Calculated properties

Crystal	Case	Method	Remark	Result
Pt substituting for one Ti atom at a depth of 2.2 Å in Ti(0001)	-	rev-vdW-DF2	magnetic, but relaxed without spin	height of Pt relative to the top atomic plane of the clean surface -2.38 Å; deviation of the platinum atom from the regular lattice position 0.24 Å; distance from the platinum atom to its nearest titanium neighbor 2.62 Å; Bader effective charge of Pt -2.32 e; maximum host-atom displacement Δr_max 0.38 Å
Pt-substituted NbSi2(10-12) (Si-terminated, one Si → Pt, site depth 1.9 Å)	-	rev-vdW-DF2	-	height of Pt relative to the top atomic plane of the clean surface -1.86 Å; deviation of the platinum atom from the regular lattice position 0.10 Å; distance from the platinum atom to its nearest silicon neighbor 2.50 Å; distance from the platinum atom to its nearest niobium neighbor 2.69 Å; Bader effective charge of Pt -1.28 e; maximum host-atom displacement Δr_max 0.18 Å
Pt in place of one Si atom 0.3 Å below the Ni/Si-terminated NiSi(111) surface	axes b < a < c	rev-vdW-DF2	-	height of Pt relative to the top atomic plane of the clean surface -0.08 Å; deviation of the platinum atom from the regular lattice position 0.80 Å; distance from the platinum atom to its nearest silicon neighbor 2.45 Å; distance from the platinum atom to its nearest nickel neighbor 2.50 Å; Bader effective charge of Pt -0.68 e; maximum host-atom displacement Δr_max 0.33 Å
substitutional Pt on the Si site 3.5 Å below the Ni-terminated δ-Ni2Si(100) surface	b < a < c setting	rev-vdW-DF2	-	height of Pt relative to the top atomic plane of the clean surface -3.74 Å; deviation of the platinum atom from the regular lattice position 0.22 Å; distance from the platinum atom to its nearest nickel neighbor 2.43 Å; distance from the platinum atom to its nearest silicon neighbor 2.65 Å; Bader effective charge of Pt -0.61 e; maximum host-atom displacement Δr_max 0.33 Å
Pt in place of one Co atom in the top plane of the ferromagnetic Co(0001) surface	-	rev-vdW-DF2	-	height of Pt relative to the top atomic plane of the clean surface 0.19 Å; deviation of the platinum atom from the regular lattice position 0.19 Å; distance from the platinum atom to its nearest cobalt neighbor 2.52 Å; Bader effective charge of Pt -0.68 e; change in the slab's magnetic moment -1.1 μB; maximum host-atom displacement Δr_max 0.05 Å
substitutional Pt (Si site, 2.6 Å deep) in Si-terminated RhSi(011) (MnP prototype)	b < a < c setting	rev-vdW-DF2	-	height of Pt relative to the top atomic plane of the clean surface -2.27 Å; deviation of the platinum atom from the regular lattice position 0.32 Å; distance from the platinum atom to its nearest silicon neighbor 2.46 Å; distance from the platinum atom to its nearest rhodium neighbor 2.63 Å; Bader effective charge of Pt -0.66 e; maximum host-atom displacement Δr_max 0.58 Å
Pt in place of one Al atom in the top plane of the Al-terminated Al3Ta(110) surface	-	rev-vdW-DF2	-	height of Pt relative to the top atomic plane of the clean surface -0.12 Å; deviation of the platinum atom from the regular lattice position 0.12 Å; distance from the platinum atom to its nearest aluminum neighbor 2.50 Å; distance from the platinum atom to its nearest tantalum neighbor 2.84 Å; Bader effective charge of Pt -2.29 e; maximum host-atom displacement Δr_max 0.14 Å
Pt in place of one Mo atom 4.0 Å below the stepped Mo(321) surface	-	rev-vdW-DF2	-	height of Pt relative to the top atomic plane of the clean surface -3.94 Å; deviation of the platinum atom from the regular lattice position 0.08 Å; distance from the platinum atom to its nearest molybdenum neighbor 2.73 Å; Bader effective charge of Pt -1.20 e; maximum host-atom displacement Δr_max 0.10 Å
Al/Rh-terminated RhAl(110) with one Al atom 2.2 Å below the surface replaced by Pt	-	rev-vdW-DF2	-	height of Pt relative to the top atomic plane of the clean surface -2.15 Å; deviation of the platinum atom from the regular lattice position 0.03 Å; distance from the platinum atom to its nearest rhodium neighbor 2.60 Å; distance from the platinum atom to its nearest aluminum neighbor 2.94 Å; Bader effective charge of Pt -0.58 e; maximum host-atom displacement Δr_max 0.14 Å
Pt-doped stepped Rh(211) (one dopant atom on the Rh site 0.7 Å below the surface)	-	rev-vdW-DF2	-	height of Pt relative to the top atomic plane of the clean surface -0.64 Å; deviation of the platinum atom from the regular lattice position 0.08 Å; distance from the platinum atom to its nearest rhodium neighbor 2.66 Å; Bader effective charge of Pt -0.28 e; maximum host-atom displacement Δr_max 0.03 Å
Pt-doped stepped Ru(10-15) (one dopant atom on the Ru site 2.3 Å below the surface)	-	rev-vdW-DF2	-	height of Pt relative to the top atomic plane of the clean surface -2.31 Å; deviation of the platinum atom from the regular lattice position 0.03 Å; distance from the platinum atom to its nearest ruthenium neighbor 2.61 Å; Bader effective charge of Pt -0.43 e; maximum host-atom displacement Δr_max 0.06 Å
γ-TiAl(110) slab with one Pt-for-Al substitution in the top atomic layer of its Al-terminated surface	hkl relative to the axes of the 4-atom unit cell	rev-vdW-DF2	-	height of Pt relative to the top atomic plane of the clean surface -0.23 Å; deviation of the platinum atom from the regular lattice position 0.23 Å; distance from the platinum atom to its nearest aluminum neighbor 2.54 Å; distance from the platinum atom to its nearest titanium neighbor 2.70 Å; Bader effective charge of Pt -1.97 e; maximum host-atom displacement Δr_max 0.11 Å
Al-terminated θ-CuAl2(001) with one Cu atom 1.0 Å below the surface replaced by Pt	-	rev-vdW-DF2	-	height of Pt relative to the top atomic plane of the clean surface -0.87 Å; deviation of the platinum atom from the regular lattice position 0.11 Å; distance from the platinum atom to its nearest aluminum neighbor 2.53 Å; distance from the platinum atom to its nearest copper neighbor 2.61 Å; Bader effective charge of Pt -3.49 e; maximum host-atom displacement Δr_max 0.13 Å
Pt-substituted PtSi(011) (Si-terminated, one Si → Pt, site depth 3.1 Å)	b < a < c setting	rev-vdW-DF2	-	height of Pt relative to the top atomic plane of the clean surface -2.76 Å; deviation of the platinum atom from the regular lattice position 0.38 Å; distance from the platinum atom to its nearest silicon neighbor 2.45 Å; Pt-to-nearest-Pt distance 2.68 Å; Bader effective charge of Pt -0.55 e; maximum host-atom displacement Δr_max 0.66 Å
one Pt atom in Nb(110) (substitutional site, top surface layer)	-	rev-vdW-DF2	-	height of Pt relative to the top atomic plane of the clean surface -0.14 Å; deviation of the platinum atom from the regular lattice position 0.14 Å; distance from the platinum atom to its nearest niobium neighbor 2.69 Å; Bader effective charge of Pt -1.45 e; maximum host-atom displacement Δr_max 0.07 Å
single Pt-for-Ir substitution 0.8 Å under the terminating Si plane of IrSi(011)	b < a < c setting	rev-vdW-DF2	-	height of Pt relative to the top atomic plane of the clean surface -0.66 Å; deviation of the platinum atom from the regular lattice position 0.21 Å; distance from the platinum atom to its nearest silicon neighbor 2.41 Å; distance from the platinum atom to its nearest iridium neighbor 2.81 Å; Bader effective charge of Pt -0.95 e; maximum host-atom displacement Δr_max 0.13 Å